Computed values

compound; symmetry; theory; result
Ag3Ga; P-6m2; DFT-r2SCAN; "imaginary part of the dielectric constant due to interband transitions at 0.5 eV 29; imaginary part of the dielectric constant due to interband transitions at 0.75 eV 65; imaginary part of the dielectric constant due to interband transitions at 1 eV 68; imaginary part of the dielectric constant due to interband transitions at 1.25 eV 41; imaginary part of the dielectric constant due to interband transitions at 1.5 eV 25; imaginary part of the dielectric constant due to interband transitions at 2 eV 8.0"
ScPd4Au4; I4/mmm; DFT-r2SCAN; "imaginary part of the dielectric constant due to interband transitions at 0.5 eV 35; imaginary part of the dielectric constant due to interband transitions at 0.75 eV 31; imaginary part of the dielectric constant due to interband transitions at 1 eV 28; imaginary part of the dielectric constant due to interband transitions at 1.25 eV 28; imaginary part of the dielectric constant due to interband transitions at 1.5 eV 28; imaginary part of the dielectric constant due to interband transitions at 2 eV 17"
RuCuAl2; P4/mmm; DFT-r2SCAN; "imaginary part of the dielectric constant due to interband transitions at 3 eV 7.6; imaginary part of the dielectric constant due to interband transitions at 5 eV 8.6"
Ca2Ir2ZnIn3; Cm; DFT-r2SCAN; "imaginary part of the dielectric constant due to interband transitions at 3 eV 13; imaginary part of the dielectric constant due to interband transitions at 5 eV 5.0"
CeMgRuRh; Pmmm; DFT-r2SCAN; "imaginary part of the dielectric constant due to interband transitions at 0.5 eV 17; imaginary part of the dielectric constant due to interband transitions at 0.75 eV 35; imaginary part of the dielectric constant due to interband transitions at 1 eV 38; imaginary part of the dielectric constant due to interband transitions at 1.25 eV 31; imaginary part of the dielectric constant due to interband transitions at 1.5 eV 25; imaginary part of the dielectric constant due to interband transitions at 2 eV 25"
Sr2HfIrO6; Fm-3m; DFT-r2SCAN; "imaginary part of the dielectric constant due to interband transitions at 0.5 eV 1.2; imaginary part of the dielectric constant due to interband transitions at 0.75 eV 0.27; imaginary part of the dielectric constant due to interband transitions at 1 eV 0.09; imaginary part of the dielectric constant due to interband transitions at 1.25 eV 0.03; imaginary part of the dielectric constant due to interband transitions at 1.5 eV 0.00; imaginary part of the dielectric constant due to interband transitions at 2 eV 0.00"
Mg4PtBi; C2/c; DFT-r2SCAN; "imaginary part of the dielectric constant due to interband transitions at 3 eV 13; imaginary part of the dielectric constant due to interband transitions at 5 eV 4.2"
Y2PdGe3; Pmm2; DFT-r2SCAN; "imaginary part of the dielectric constant due to interband transitions at 0.5 eV 29; imaginary part of the dielectric constant due to interband transitions at 0.75 eV 39; imaginary part of the dielectric constant due to interband transitions at 1 eV 24; imaginary part of the dielectric constant due to interband transitions at 1.25 eV 22; imaginary part of the dielectric constant due to interband transitions at 1.5 eV 24; imaginary part of the dielectric constant due to interband transitions at 2 eV 19"